HSEsol predicts that NaBaP (sodium barium phosphide) (space group P6_3/mmc, #194) has a net spin moment of 0.0 μB per atom.